Calculated properties

At the HSE06 on r2SCAN geometries level, a Zn atom (bonded to 4 O; 3.57 Å from the defect) at an O vacancy holding one H (charge +1; as H on metal; the missing O was bonded to 1 In and 2 Zn; nearest metals Zn at 1.5 Å, Zn at 1.6 Å, In at 2.5 Å, Ga at 2.9 Å and Zn at 3.4 Å) in reduced-density amorphous InGaZnO$_4$ (ρ = 5.53 g cm⁻³) (remark: such values missed their lab check; a learned potential made the glass) shows a ⁶⁷Zn NMR quadrupolar coupling parameter C_Q of 25.9 MHz.